DFT results

hexagonal Y3CuGeS7 (P6_3)
functional: r2SCAN
electrons per atom (filled shells, S 3p): 4.7
band centre from the valence band top (filled shells, S 3p): -2.75 eV

orthorhombic Ta3NiB7 (Cmcm)
functional: r2SCAN
states at the Fermi level: 0.30 per eV per atom

triclinic C10H7F2MnO2 (P-1)
functional: r2SCAN+rVV10
elastic constant (C11): 22.7 GPa
elastic constant (C12): 9.2 GPa
elastic constant (C13): 6.7 GPa
elastic constant (C22): 22.1 GPa
elastic constant (C23): 8.7 GPa
elastic constant (C33): 27.6 GPa

trigonal Nd2ONCl (P3m1)
functional: r2SCAN
electron mass (in the ab plane): 0.40 m_e
electron mass (along c): 1.1 m_e

orthorhombic CaV2O6 (C222)
functional: r2SCAN shifted to the HSE06 gap
refractive index at long wavelengths: 2.03
electronic permittivity: 4.12
refractive index at 589 nm: 2.10
birefringence at long wavelengths: 0.080
birefringence at 589 nm: 0.087
Abbe number: 22

tetragonal Ba2MnO4 (I4/mmm)
functional: r2SCAN+U
gap slope with pressure: 20.8 meV/GPa
calculated gap slope with log volume: -2.24 eV
log moment slope with log volume: 0.40
hydrostatic bulk modulus: 108 GPa

orthorhombic La4NS3 (Cmmm)
functional: r2SCAN
interband ε2 (3 eV): 3.1
interband ε2 (5 eV): 3.9

monoclinic SbOBr (C2/m)
functional: r2SCAN+rVV10
electron density of states mass: 0.73 m_e
effective density of conduction states at 300 K: 1.6e+19 per cm³
distance to the next conduction band: 1.06 eV
hole mass: 0.78 m_e
hole density of states mass: 1.3 m_e
effective density of valence states at 300 K: 3.6e+19 per cm³

orthorhombic TaNiRuPd (Pmmm)
functional: r2SCAN
elastic constant (C11): 370 GPa
elastic constant (C12): 231 GPa
elastic constant (C13): 190 GPa
elastic constant (C22): 360 GPa
elastic constant (C23): 180 GPa
elastic constant (C33): 339 GPa

Rb3AuSi4 (Pmmn)
functional: r2SCAN
calculated least direct gap with spin-orbit coupling: 1.18 eV

tetragonal Sr2Rh3PdAs4 (P-4m2)
functional: r2SCAN
nearest neighbours (Rh–As): 2.47 Å
nearest neighbours (Pd–As): 2.56 Å
nearest neighbours (Sr–As): 3.26 Å

monoclinic Pr4N2Se3 (C2/c)
functional: r2SCAN
bulk over shear modulus: 2.04
longitudinal sound speed: 4.29 km/s
transverse sound speed: 2.34 km/s
mean sound speed: 2.61 km/s
Debye temperature: 266 K
minimum lattice thermal conductivity: 0.59 W/(m K)

C15H14O2 (P-1)
functional: r2SCAN+rVV10
distance to the next valence band: 0.05 eV

Tutton salt Cs2Cu(SO4)2·6H2O
functional: HSE06
sizes of the largest moments within atomic spheres (Cu): 0.81 μB

FePt5Ag2 (I4/mmm)
functional: r2SCAN
magnetisation: 0.48 T
spin polarisation at Fermi level: -19 %

La4RuPd3 (Pmm2)
functional: r2SCAN
mean Bader charge (La): 1.30 e
mean Bader charge (Ru): -1.34 e
mean Bader charge (Pd): -1.29 e